Within MACE-MPA-0 (machine-learned potential), Al5IrFe4 (P4/mmm) (remark: without LO-TO splitting) is found to have a maximum zone-center phonon frequency (no LO-TO splitting) of 330 cm^-1.
Within GGA-PBEsol, MoV2O6 (P42/mnm) (remark: without LO-TO splitting) is found to have a maximum zone-center phonon frequency (no LO-TO splitting) of 742 cm^-1.
Within PET-OMat-S (machine-learned potential), Ag5MgCa (I-4m2) (remark: without LO-TO splitting) is found to have a maximum zone-center phonon frequency (no LO-TO splitting) of 265 cm^-1.
Within MEAM (force field), Pt3Cu2 (P4/m) (remark: without LO-TO splitting) is found to have a maximum zone-center phonon frequency (no LO-TO splitting) of 187 cm^-1.